Task: estimate the HSE06 result for GaBN$_2$ in P3m1 (-2% biaxial strain in the (0001) plane).
Answer: computed band gap 4.58 eV

Task: estimate the PBEsol result for CdPb$_4$S$_3$Se$_2$ in I4/mmm.
Answer: energy of formation -0.52 eV per atom

Q: What does HSE06 give for Cs$_2$PtIClBr$_2$ in Pm?
A: The computed band gap is 2.92 eV.

Q: What does r²SCAN give for CaInSn$_4$ in Immm?
A: The lattice constant a is 4.516 Å, the lattice constant b is 6.881 Å, the lattice constant c is 10.84 Å, the density is 6.209 g/cm³ and the mean distance to the nearest neighbour is 3.102 Å.

Task: estimate the PBEsol result for ZnAl$_4$As$_4$Te in R3m.
Answer: volume 23.8 Å³ per atom

Q: What does HSE06 give for HfV$_3$O$_6$ in R$\bar{3}$ (remark: doubtful: a missing or small moment may come from starting with too little spin, or none)?
A: The computed smallest direct gap is 2.201 eV.

Task: estimate the PET-OMat-S+D3(BJ) (machine-learned potential) result for C$_{12}$H$_{18}$Cd$_2$Cl$_4$N$_6$Se$_2$ in P$\bar{1}$.
Answer: energy of formation -0.28 eV per atom

Task: estimate the r²SCAN result for ZrPtAl in P$\bar{6}$2m (-2% uniaxial strain along [1-100]).
Answer: lattice constant a 6.718 Å, lattice constant c 4.030 Å, density 9.825 g/cm³, mean distance to the nearest neighbour 2.659 Å, shortest distance from Al to its first shell of neighbours 2.578 Å and longest distance from Al to its first shell of neighbours 3.183 Å

Q: What does N12 give for Pd$_4$InSn$_2$Sb in Pmm2?
A: The volume is 18.5 Å³ per atom.

Q: What does MVS give for Cs$_2$NaVClF$_5$ in I4mm (spins alternating (101) planes)?
A: The largest spin moment on one atom is 1.800 μB.

Task: estimate the MS-B86bl result for ordered InP$_{0.375}$Sb$_{0.625}$ in Cm (Cm order with 29% unlike pairs) (remark: doubtful: it includes the strain energy of another functional's geometry).
Answer: energy of formation -0.11 eV per atom

Q: What does HSE12s give for MgAg$_2$TiSe$_4$ in I$\bar{4}$ (remark: doubtful)?
A: The mean electron mass is 0.99 electron masses.

Task: estimate the PET-OMAD-S (machine-learned potential) result for Ga$_4$Al$_3$P$_2$As$_5$ in R3m.
Answer: volume 22.1 Å³ per atom

Q: What does PET-OMat-S (machine-learned potential) give for Ti$_2$NbMoC$_3$ in Cm?
A: The volume is 11.8 Å³ per atom.

Task: estimate the HSE06 result for BaAg$_2$IrF$_8$ in P2/m.
Answer: net moment 0.08 μB per atom

Q: What does PET-OMat-S (machine-learned potential) give for NiCu3Al3 in R3m?
A: The lowest optical phonon at the zone centre (negative if imaginary) is 56.06 cm⁻¹.

Q: What does HSE06 give for PbGaF$_5$ in C2/c?
A: The computed smallest direct gap is 6.007 eV and the median energy of the optical transitions is 10.55 eV.

Q: What does PBEsol give for Sr$_2$Pd$_3$Ag$_4$ in Fmmm?
A: The density of states within about 0.2 eV of the Fermi level is 0.321 states/eV per atom.

Q: What does TASK give for Cs$_4$RbAuO$_2$Te in P4/mmm (on the lattice of Cs4RbAuO2Se) (remark: doubtful)?
A: The hole mass (harmonic mean over directions) is 1.961 m_e.

Q: What does r²SCAN give for IrRhNi$_4$Al$_6$ in I4mm?
A: The density of states within about 0.4 eV of the Fermi level is 0.431 states/eV per atom, the shear modulus (Hill average) is 80.99 GPa, the Young's modulus (Hill average) is 213.1 GPa, the elastic constant C11 is 334.0 GPa, the elastic constant C12 is 80.86 GPa and the elastic constant C13 is 161.1 GPa.

Q: What does r²SCAN give for Mg$_4$ZrAg$_5$ in P4/mmm (+1% biaxial strain in the (110) plane)?
A: The volume is 18.5 Å³ per atom.

Task: estimate the rVV10 result for C$_5$Cl$_2$BrI$_2$N in P2$_1$/c.
Answer: density 3.342 g/cm³, mean distance to the nearest neighbour 1.621 Å, lattice constant a 7.807 Å, lattice constant b 13.43 Å, lattice constant c 9.629 Å and β of the conventional cell 109.6 °

Task: estimate the HSE06+D3(BJ) result for In$_3$Se$_4$ in R$\bar{3}$m (-1.2% uniaxial strain along [1-100]).
Answer: volume 23.9 Å³ per atom

Task: estimate the HSE06 result for Mg$_2$AgAuSe$_4$ in Cmmm.
Answer: computed smallest direct gap 1.049 eV

Q: What does PBEsol give for Co$_2$CuIn$_2$ in I4/mmm (+2.4% uniaxial strain along [100], other dimensions held)?
A: The net moment is 0.61 μB per atom.

Task: estimate the PBEsol result for AgAuNiSn in P3m1.
Answer: volume 17.0 Å³ per atom

Task: estimate the PBEsol result for YInCO in R$\bar{3}$m.
Answer: energy of formation -1.19 eV per atom

Task: estimate the r²SCAN result for MnPd$_2$Al$_4$ in R$\bar{3}$m (no spin).
Answer: density of states within about 0.4 eV of the Fermi level 0.657 states/eV per atom

Task: estimate the revTPSS result for Cs$_2$InSb in P2$_1$/m (remark: doubtful).
Answer: mean electron mass 0.99 electron masses

Q: What does HSE06 give for BP in P6$_3$/mmc (+1.5% biaxial strain in the (0001) plane, other dimensions held)?
A: The computed band gap is 1.24 eV.
As measured, unstrained BP (zinc blende, F-43m) has a band gap of 2.0 eV.

Q: What does ωB97X give for Ag$_2$SiS$_3$ in P2$_1$/c (+3% uniaxial strain along [010])?
A: The computed band gap is 7.31 eV.

Task: estimate the HSE06 result for Hg$_7$Al in Fm$\bar{3}$m.
Answer: energy of formation 0.10 eV per atom